orthorhombic P2TaV [Imm2], (010) slab, 9.9 Å thin film by GGA-PBE -> surface energy σ 2.66 J/m^2
tetragonal AgNaO [I4/mmm], (110) slab, 6.6 Å thin film by PBE+D3 (remark: doubtful: it includes the strain energy of another functional's geometry) -> surface energy σ 0.58 J/m^2
rhombohedral Cd2FN [R-3m], (11-20) slab, 6.9 Å thin film by PET-MAD-S 1.6 (machine-learned potential) -> surface energy σ 1.05 J/m^2
orthorhombic Ge2MoSi4W2 [Fmm2], (100) slab, 6.9 Å thin film by r2SCAN+SOC (remark: doubtful: it includes the strain energy of another functional's geometry) -> surface energy σ 2.13 J/m^2